Crystal & Symmetry & Case & Functional & d$_{NN}$(O), bulk, q = 0 [Å] & Löwdin charge of O in the bulk, charge state 0 [e] & Relaxation volume in the bulk, charge state 0 [Å³] \\
\hline
ZnS & F-43m & O_S at the S core of the 30° Shockley partial dislocation, Burgers vector 1/6⟨112⟩, line along ⟨110⟩, glide plane (111), core structure: glide set, unreconstructed, one defect per 15.2 Å of line & DFT (r2SCAN) & 2.05 & -1.24 & -19.0 \\